Simulation summary

## TaWS3Se (P3m1, #156)
LDA results
D(E) averaged from about 0.2 eV below to about 0.2 eV above EF: 0.437 states/eV per atom